Simulation summary

- GeSi7 [P-43m]: PW91 (remark: without LO-TO splitting) top optical phonon 486 cm-1
- B2 RuAl [Pm-3m, No. 221], (111) in-plane biaxial strain of +2%: rev-vdW-DF2 (remark: without LO-TO splitting) top optical phonon 319 cm-1
- Na4LiH5 [I4/mmm]: PET-MAD-S 1.6 (machine-learned potential) (remark: without LO-TO splitting) top optical phonon 1101 cm-1
- Ti4Ge3C [P-43m, No. 215]: PET-MAD-S 1.6 (machine-learned potential) (remark: without LO-TO splitting) top optical phonon 590 cm-1
- TiNbRu4 [F-43m, No. 216]: MACE-MPA-0 (machine-learned potential) (remark: without LO-TO splitting) top optical phonon 313 cm-1
- CaNbO2S [P4/mmm, No. 123]: MACE-MPA-0 (machine-learned potential) (remark: without LO-TO splitting) top optical phonon 490 cm-1
- hexagonal LaBr3 [P6_3/m, No. 176]: revPBE+D3 (remark: without LO-TO splitting) top optical phonon 165 cm-1
- HfZn [Pm-3m, No. 221]: PBEsol (remark: without LO-TO splitting) top optical phonon 168 cm-1
- RuIrNi [I4mm]: PET-OMat-S (machine-learned potential) (remark: without LO-TO splitting) top optical phonon 251 cm-1
- fluorite-type CoSi2: PBEsol (remark: without LO-TO splitting) top optical phonon 345 cm-1
- anti-K2NiF4-type Sr4Sb2O: PBE (remark: without LO-TO splitting) top optical phonon 284 cm-1
- MgZnSSe [P3m1, No. 156], (0001) in-plane biaxial strain of +3%: PBE (remark: without LO-TO splitting) top optical phonon 322 cm-1